{"compound": "HgZn2S3", "space_group": "P21", "system": "(110) surface, 11.4 Å film", "method": "r2SCAN+D3(BJ)", "IP [eV]": 6.2}
{"compound": "CaHOAt", "space_group": "#12", "system": "(0 1 0) surface, 10.4 Å film", "method": "LAK", "IP [eV]": 5.7}
{"compound": "Ga3AlN4", "space_group": "#160", "system": "(11-20) surface, 7.9 Å film", "method": "r2SCAN+D4", "IP [eV]": 5.8}
{"compound": "Cu2GeS2Te", "space_group": "#44", "system": "(1 0 0) surface, 7.8 Å film", "method": "HSEsol", "IP [eV]": 5.6}
{"compound": "Cs2N3Br", "space_group": "#127", "system": "(1 0 0) surface, 9.4 Å film", "method": "r²SCAN", "IP [eV]": 5.2}
{"compound": "SnTeS4", "space_group": "#12", "system": "sheet, 2 layers", "method": "r2SCAN+D3(BJ)", "IP [eV]": 6.0}
{"compound": "InB2P2As", "space_group": "#156", "system": "(11-20) surface, 5.2 Å film", "method": "r2SCAN+SOC", "IP [eV]": 4.6}
{"compound": "NaScGe2O6", "space_group": "C2/c", "system": "(001) surface, 10.7 Å film", "method": "PBEsol", "IP [eV]": 6.0}
{"compound": "Pb2SnS3", "space_group": "Imm2", "system": "(010) surface, 8.8 Å film", "method": "LDA", "IP [eV]": 4.0}
{"compound": "CoTeO3 (cobalt(II) tellurite)", "space_group": "#62", "system": "(0 0 1) surface, 5.3 Å film", "method": "HISS", "remark": "not the ground state", "IP [eV]": 6.8}
{"compound": "Sn3GeSi2", "space_group": "Cm", "system": "(010) surface, 6.4 Å film, hydrogen-capped", "method": "HISS", "remark": "doubtful: this k-mesh is coarse for a metal", "IP [eV]": 5.2}
{"compound": "WMoS3Se", "space_group": "Cm", "system": "sheet, 3 layers", "method": "EV93", "remark": "doubtful", "IP [eV]": 5.3}
{"compound": "CdHg2Zn2Se5", "space_group": "#44", "system": "(0 1 0) surface, 4.2 Å film", "method": "LDA", "IP [eV]": 5.4}
{"compound": "Sr5CaO6", "space_group": "#12", "system": "(0 1 0) surface, 10.8 Å film", "method": "PBEsol", "IP [eV]": 3.1}
{"compound": "TiSnS3Se", "space_group": "#6", "system": "sheet, 1 layer", "method": "rev-vdW-DF2", "remark": "doubtful", "IP [eV]": 6.4}
{"compound": "Bi2In3SbTe9", "space_group": "Cm", "system": "sheet, 1 layer", "method": "HISS+SOC", "remark": "doubtful", "IP [eV]": 5.6}
{"compound": "KNaCu2Te2", "space_group": "#164", "system": "(11-20) surface, 8.8 Å film", "method": "HISS", "IP [eV]": 5.1}
{"compound": "InGa3Se4", "system": "sheet", "method": "LDA", "remark": "doubtful", "IP [eV]": 6.0}
{"compound": "HgPbO3", "space_group": "R-3", "system": "(11-20) surface, 8.7 Å film", "method": "LDA", "IP [eV]": 6.8}
{"compound": "BaH2TeO2F4", "space_group": "#31", "system": "(1 0 0) surface, 8.2 Å film", "method": "HSE06", "IP [eV]": 7.9}
{"compound": "Sn3Ge2Se10", "space_group": "C2/m", "system": "sheet, 1 layer", "method": "rVV10", "IP [eV]": 5.9}
{"compound": "CsLiTiF6", "space_group": "#149", "system": "(11-20) surface, 5.3 Å film", "method": "r²SCAN", "IP [eV]": 9.2}
{"compound": "NaO (disodium peroxide)", "space_group": "#71", "system": "(1 0 0) surface, 12.5 Å film", "method": "PBEsol", "IP [eV]": 3.1}
{"compound": "La4N2SSe2", "space_group": "C2/m", "system": "(010) surface, 8.0 Å film", "method": "PBEsol", "IP [eV]": 3.5}